| Compound | Symmetry | System | Method | Result |
|---|---|---|---|---|
| Th₄Al₇Zn | P2/m | well-separated dopants | PBEsol | DOS near EF (about ±0.4 eV) 0.851 states/eV per atom; E(pair) − E(isolated defects) -0.012 eV |
| SnNbS₄ | P3m1 | indium-on-niobium substitution, substitution level 1/4 | rev-vdW-DF2 | DOS near EF (about ±0.4 eV) 0.245 states/eV per atom |
| WHfSTe₃ | - | nanosheet | PBE | DOS near EF (about ±0.4 eV) 0.508 states/eV per atom |
| Hf₃NbC₄ | R3̄m | - | r2SCAN+rVV10 | DOS near EF (about ±0.4 eV) 0.211 states/eV per atom |